Simulation summary

derived from perturbation theory for the dielectric response (r2SCAN) gives PdPtGe2Se2 (P21) an average Pd BEC of -2.23 e and a maximum refractive index n over all polarization directions of 5.03.